Computed values

DFT (PBEsol) gives Co substituting for Cu in LaCuGa3 [I4mm] (1 in 5) (remark: doubtful) an energy of substitution of 0.21 eV.